{"compound": "CH3CNHCH adsorbate on the Co/Si-terminated CoSi2(110) facet", "method": "RPBE//rev-vdW-DF2", "remark": "the same calculation in rev-vdW-DF2 missed its lab check", "formation energy taking CH4(g), NH3(g) and H2(g) as reference states [eV]": 4.31}
{"compound": "interstitial O in non-crystalline InGaZnO4", "system": "at a site where it rests at charge 0 as a peroxide ion, with O bonded to Ga at 2.05 Å, and O bonded to In at 2.15 Å, In at 2.21 Å, In at 2.65 Å, Fermi level at the conduction band minimum, against ½O2", "method": "r2SCAN", "remark": "a learned potential made the glass; not checked against measurements, and a related check on crystals missed; one site in one model; includes a lasting rearrangement of the glass", "formation energy at charge -2 [eV]": -0.38}
{"compound": "Ge vacancy near the SiO2/strained Si0.5Ge0.5(001) interface (in-plane lattice parameter of Si)", "system": "4.9 Å into the Si0.5Ge0.5 from interface 2, at a site bonded to 2 Ge + 2 Si, Fermi level at the VBM of Si0.5Ge0.5, against Ge", "method": "HISS", "remark": "one site in one model; not checked against measurements", "formation energy of the defect with charge q = 0 [eV]": 3.93, "formation energy of the defect with charge q = -3 [eV]": 6.61}
{"compound": "BH2 adsorbed on Mo(110) precovered with 2.7 N(CH3)2 per nm²", "system": "1.12 nm² cell", "method": "rev-vdW-DF2", "remark": "this method missed its lab check on clean surfaces", "formation energy ΔEf with respect to gaseous BH3 and H2 [eV]": -2.53, "change in adsorption energy relative to the clean surface (positive = weaker binding) [eV]": -0.07}
{"compound": "NH2NH(ads) on CH2CHCH2-precovered Rh(211) with a CH2CHCH2 areal density of 2.8 × 10^14 cm⁻²", "system": "1.07 nm² cell", "method": "r²SCAN+rVV10//rev-vdW-DF2", "remark": "the same calculation in rev-vdW-DF2 missed its lab check on clean surfaces; the layer rearranges into a higher form than its reference, and a lower one may exist; the slab's lower magnetic state isn't used", "formation energy ΔEf with respect to gaseous NH3 and H2 [eV]": 0.82, "change in adsorption energy relative to the clean surface (positive = weaker binding) [eV]": 0.53}
{"compound": "amorphous indium gallium zinc oxide (In:Ga:Zn = 1:4:1 in atomic ratio) with interstitial oxygen", "system": "at a site where it rests at charge 0 as a peroxide ion, with O bonded to Ga at 1.94 Å, In at 2.22 Å, and O bonded to Ga at 1.93 Å, Ga at 2.27 Å, Fermi level at the conduction band minimum, against ½O2", "method": "HISS", "remark": "a learned potential made the glass; not checked against measurements, and a related check on crystals missed; one site in one model", "formation energy at charge 0 [eV]": 1.36, "formation energy at charge -2 [eV]": -3.11}
{"compound": "AlH(CH3) adsorbed on Al/Sc-terminated Al3Sc(111) precovered with 2.5 (MeCp) per nm²", "system": "2.03 nm² cell", "method": "r²SCAN+rVV10//rev-vdW-DF2", "remark": "the same calculation in rev-vdW-DF2 missed its lab check on clean surfaces; the surface itself rearranges; may include a further rebuilding of the surface", "formation energy using bulk aluminum and the gas-phase CH4 molecule as references [eV]": -0.09}
{"compound": "cyclo[CCHCHCHCH] adsorbed on Mo/N-terminated β-Mo2N(001)", "method": "optB88-vdW//rev-vdW-DF2", "remark": "the same calculation in rev-vdW-DF2 missed its lab check", "formation energy ΔEf with respect to gaseous CH4 and H2 [eV]": 4.17}
{"compound": "SiHBr2 on the Mo/Si-terminated (110) surface of tetragonal MoSi2", "method": "optB88-vdW//rev-vdW-DF2", "remark": "the same calculation in rev-vdW-DF2 missed its lab check; some starts fell apart, so it may be short-lived", "formation energy taking HBr(g), SiH4(g) and H2(g) as reference states [eV]": -3.48}
{"compound": "Al2O3/GaN(0001) with Ga_Al near the interface", "system": "4.9 Å into the amorphous Al2O3 from interface 2, the N face, (000-1), of GaN against Al2O3, at a site bonded to 5 O, Fermi level at the VBM of GaN, against α-Ga and fcc Al", "method": "HSE06", "remark": "one site in one model; includes a wider rearrangement of the stack; not converged with the cell's size; a hybrid's energy for a metal is a doubtful reference; not checked against measurements", "formation energy of the defect with charge q = -2 [eV]": 11.63}
{"compound": "BH* on Pt(111)", "method": "optB88-vdW//rev-vdW-DF2", "remark": "the same calculation in rev-vdW-DF2 missed its lab check", "formation energy ΔEf with respect to gaseous BH3 and H2 [eV]": -2.23}
{"compound": "CHC(CF3)O* on Ir(100)", "method": "optB88-vdW//rev-vdW-DF2", "remark": "the same calculation in rev-vdW-DF2 missed its lab check", "energy of formation from CH4(g), H2O(g), HF(g) and H2(g) [eV]": 3.95}
{"compound": "substitutional O at the C site near the interface between SiO2 and the polar faces of 4H-SiC", "system": "0.5 Å into the 4H-SiC from interface 1, the Si face, (0001), of 4H-SiC against SiO2, at a site bonded to 4 Si, Fermi level at the VBM of 4H-SiC, against O2 molecules and graphite", "method": "HSE06", "remark": "one site in one model; not checked against measurements", "formation energy of the defect with charge q = +2 [eV]": -3.98, "formation energy of the defect with charge q = 0 [eV]": -0.51}
{"compound": "O interstitial near the Si(001) interface with SiO2", "system": "0.4 Å into the Si from interface 1, bonded to 2 Si at charge +2, bonded to 2 Si at charge -2, Fermi level at the VBM of Si, against O2 molecules", "method": "HISS", "remark": "one site in one model; includes a wider rearrangement of the stack; its rebonding leaves an atom further out short of a bond; not checked against measurements", "formation energy of the defect with charge q = -1 [eV]": -0.30, "formation energy of the defect with charge q = -2 [eV]": 1.34}
{"compound": "an As vacancy near the interface of Al2O3 on As-terminated In0.5Ga0.5As(001)", "system": "1.1 Å into the In0.5Ga0.5As from interface 1, the upper As-terminated (001) face of In0.5Ga0.5As against Al2O3, at a site bonded to 1 Al + 1 Ga + 1 In, Fermi level at the VBM of In0.5Ga0.5As, against grey As", "method": "r2SCAN", "remark": "one site in one model; a charge may be bound only by the small cell; not checked against measurements", "formation energy of the defect with charge q = 0 [eV]": 1.61}
{"compound": "SiH3SiH2 on Ru(0001) with 1.3 hfac nm⁻² preadsorbed", "system": "1.59 nm² cell, hfac: hexafluoroacetylacetonate", "method": "RPBE//rev-vdW-DF2", "remark": "the same calculation in rev-vdW-DF2 missed its lab check on clean surfaces; a bond is so stretched that an adsorbate may be little more than its pieces; an adsorbed state may be short-lived", "formation energy ΔEf with respect to gaseous SiH4 and H2 [eV]": -3.35}
{"compound": "CH2CHCH2 on the Ni-terminated (100) surface of δ-Ni2Si (axes b < a < c) bearing 1.9 Cl atoms per nm²", "system": "1.05 nm² cell", "method": "optB88-vdW//rev-vdW-DF2", "remark": "the same calculation in rev-vdW-DF2 missed its lab check on clean surfaces", "formation energy ΔEf with respect to gaseous CH4 and H2 [eV]": 2.03, "change in adsorption energy relative to the clean surface (positive = weaker binding) [eV]": 0.08}
{"compound": "fluorine interstitial (F_i) in amorphous Ga-Zn oxide with Ga:Zn = 2:1", "system": "at a site where it rests at charge -1 as a fluoride ion, with F bonded to Zn at 1.87 Å, Zn at 2.02 Å, Fermi level at the conduction band minimum, against ½F2", "method": "DD-PBE0", "remark": "a learned potential made the glass; not checked against measurements; one site in one model; includes a lasting rearrangement of the glass", "formation energy at charge -1 [eV]": -5.18}
{"compound": "Hf(CH3NCH2)(N(CH3)2)3 adsorbed on Si-terminated HfSi(210) (axes b < c < a)", "method": "rev-vdW-DF2", "remark": "this method missed its lab check", "formation energy w.r.t. Hf(s) + CH4(g) + NH3(g) + H2(g) [eV]": 2.97}
{"compound": "H interstitial near the interface of a-SiO2 and the (-201) face of β-phase Ga2O3", "system": "5.2 Å into the β-Ga2O3 from interface 2, bonded to 1 O at charge +1, bonded to 2 Ga at charge -1, Fermi level at the VBM of β-Ga2O3, against H2 molecules", "method": "HSE06", "remark": "one site in one model; not checked against measurements", "formation energy of the defect with charge q = +1 [eV]": -2.73, "formation energy of the defect with charge q = -1 [eV]": 5.09}
{"compound": "CH3C(CH)O on Al-terminated NiAl(100)", "method": "r²SCAN+rVV10//rev-vdW-DF2", "remark": "the same calculation in rev-vdW-DF2 missed its lab check", "formation energy taking CH4(g), H2O(g) and H2(g) as reference states [eV]": 1.14}
{"compound": "AuAl2", "space_group": "Fm-3m", "system": "neutral Al vacancy", "method": "optB86b-vdW on r²SCAN geometries", "remark": "not checked against measurements", "formation energy relative to bulk Al [eV]": 1.74}
{"compound": "N dopant at the O site of amorphous Ga-Zn-O with cation ratio Ga:Zn = 1:2", "system": "at an O site originally bonded to Ga at 1.89 Å, Ga at 1.95 Å, Zn at 2.09 Å, Zn at 2.15 Å, Fermi level at the conduction band minimum, against ½N2 and ½O2", "method": "DD-PBE0", "remark": "a learned potential made the glass; not checked against measurements, and a related check on crystals missed; one site in one model; may include the glass's own relaxation", "formation energy at charge +1 [eV]": 5.52, "formation energy at charge -1 [eV]": 2.64}
{"compound": "interstitial Zn near the a-Al2O3/a-InGaZn4O7 interface", "system": "4.0 Å into the amorphous Al2O3 from interface 1, bonded to 5 O at charge +2, Fermi level at the VBM of amorphous InGaZn4O7, against hcp Zn", "method": "HSE06", "remark": "one site in one model; not converged with the cell's size; a hybrid's energy for a metal is a doubtful reference; not checked against measurements", "formation energy of the defect with charge q = +2 [eV]": -4.97}